Compound; Space group; Case; Functional; Remark; Net spin on the atom (in its Voronoi cell) [electrons]
monoclinic HfO2; P21/c; interstitial Ag, charge 0, spin 1/2, about C1 symmetry, nucleus: Hf with 7 O at 2.09 to 2.32 Å and 1 Ag at 2.57 Å, 2.57 Å from the atom with the most spin; DD-PBE0 on HSE06 geometries; this charge is never the stable one; 0.136
β-carborundum; -; platinum incorporated on the silicon sublattice (Pt_{Si}), 3C polytype, charge -1, spin 3/2, about Td symmetry, nucleus: C with 4 Si at 1.87 to 1.90 Å, 4.77 Å from the atom with the most spin, mean of 12 alike; r²SCAN on HSE06 geometries; -; 0.026